DFT results

[dielectric-dependent r2SCAN hybrid on r2SCAN geometries] SiC [F-43m, No. 216], Lomer edge dislocation, Burgers vector 1/2⟨110⟩, line along ⟨110⟩, glide plane (001), core structure: 5/7 ring, dipole array with cores 15 Å apart (remark: not checked against measurements; the crystal between the cell's cores is strongly sheared): dislocation line energy (core + elastic), average of the C and Si cores = 2.570 eV/Å
[HSE06 on r2SCAN geometries] GaN [P63mc], perfect basal screw dislocation, Burgers vector 1/3⟨11-20⟩, line along ⟨11-20⟩, core structure: glide set, reconstructed with a double period, dipole array with cores 16 Å apart (remark: not checked against measurements): dislocation energy per unit length, including core and elastic contributions = 1.599 eV/Å
[HSE06 on r2SCAN geometries] AlAs [F-43m, No. 216], Frank partial of interstitial type, Burgers vector b = 1/3⟨111⟩, dislocation line ∥ ⟨110⟩, stacking fault plane (111), most stable core found, periodic dipole array, core–core distance 19 Å (remark: not checked against measurements; the cell has little or no gap, so it may not be converged; a split core, whose energy depends on the cell): average line energy of the Al- and As-terminated dislocation cores, sum of core, elastic strain and fault terms = 1.016 eV/Å
[dielectric-dependent r2SCAN hybrid on r2SCAN geometries] BP [F-43m, No. 216], Frank partial of vacancy type, Burgers vector b = 1/3⟨111⟩, dislocation line ∥ ⟨110⟩, stacking fault plane (111), most stable core found, periodic dipole array, core–core distance 13 Å (remark: not checked against measurements; a split core, whose energy depends on the cell): average line energy of the B- and P-terminated dislocation cores, sum of core, elastic strain and fault terms = 1.891 eV/Å
[r2SCAN on PBEsol geometries] W [Im-3m, No. 229], 1/2⟨111⟩ edge dislocation, dislocation with b = 1/2⟨111⟩ lying along ⟨112⟩ in the (110) slip plane, periodic dipole model, 24 Å between cores (remark: not checked against measurements): dislocation energy per unit length, including core and elastic contributions = 2.230 eV/Å
[RPBE on PBEsol geometries] Hf [P63/mmc], prismatic ⟨a⟩ edge dislocation, Burgers vector 1/3⟨11-20⟩, line along [0001], glide plane (1-100), dipole array with cores 24 Å apart (remark: not checked against measurements): dislocation energy per unit length, including core and elastic contributions = 0.905 eV/Å
[HSE06 on r2SCAN geometries] ZnO [P6_3mc, No. 186], basal 90° Shockley partial, b = 1/3⟨1-100⟩, ξ ∥ ⟨11-20⟩, gliding on (0001), best core geometry from the search, dipole configuration under periodic boundary conditions, core spacing 15 Å (remark: not checked against measurements; the cell has little or no gap, so it may not be converged; a split core, whose energy depends on the cell; an electronic state is unsure): average line energy of the O- and Zn-terminated dislocation cores, sum of core, elastic strain and fault terms = 0.802 eV/Å
[HSE06 on r2SCAN geometries] ZnS [F-43m, No. 216], 30° Shockley partial, Burgers vector 1/6⟨112⟩, line along ⟨110⟩, glide plane (111), core structure: glide set, unreconstructed, dipole array with cores 18 Å apart (remark: not checked against measurements): average line energy of the S- and Zn-terminated dislocation cores, sum of core, elastic strain and fault terms = 0.332 eV/Å
[dielectric-dependent r2SCAN hybrid on r2SCAN geometries] C [Fd-3m, No. 227], Frank partial of interstitial type, Burgers vector 1/3⟨111⟩, line along ⟨110⟩, fault plane (111), core structure: 5/7 ring, with every atom fourfold, dipole array with cores 13 Å apart (remark: not checked against measurements): E_core + E_el + E_SF per unit length of dislocation = 3.989 eV/Å
[RPBE on PBEsol geometries] Ta [Im-3m, No. 229], 1/2⟨111⟩ 71° mixed dislocation, dislocation with b = 1/2⟨111⟩ lying along ⟨111⟩ in the (110) slip plane, periodic dipole model, 23 Å between cores (remark: not checked against measurements): dislocation energy per unit length, including core and elastic contributions = 1.059 eV/Å
[dielectric-dependent r2SCAN hybrid on r2SCAN geometries] GaP [F-43m, No. 216], 90° Shockley partial, Burgers vector 1/6⟨112⟩, line along ⟨110⟩, glide plane (111), core structure: glide set, with the double-period reconstruction, dipole array with cores 19 Å apart (remark: not checked against measurements): average line energy of the Ga- and P-terminated dislocation cores, sum of core, elastic strain and fault terms = 0.651 eV/Å
[dielectric-dependent r2SCAN hybrid on r2SCAN geometries] Ge [Fd-3m, No. 227], perfect 60° dislocation, Burgers vector 1/2⟨110⟩, line along ⟨110⟩, glide plane (111), core structure: glide set, with a 5/7 ring and its core atoms paired along the line, dipole array with cores 20 Å apart (remark: not checked against measurements; the cell has little or no gap, so it may not be converged; an electronic state is unsure): dislocation energy per unit length, including core and elastic contributions = 0.958 eV/Å